Simulation summary

Compound & Symmetry & System & Method & Result & measured \\
\hline
carbon disulfide & P-3m1 & - & r²SCAN+D3(BJ) & crystallographic density D$_{x}$ 2.980 g/cc; mean nearest-neighbour distance 2.083 angstrom; unit-cell edge length a 2.899 angstrom; unit-cell edge length c 5.829 angstrom; shortest distance between carbon and a neighbouring atom 2.083 angstrom & CS2 (phase not stated): density 1.5539 g/cm³ (157.5 K) \\
CaZn$_{7}$O$_{12}$ & Im-3 & +3% (001) biaxial strain & r2SCAN meta-GGA & cell volume per atom 10.5 A^3/atom & - \\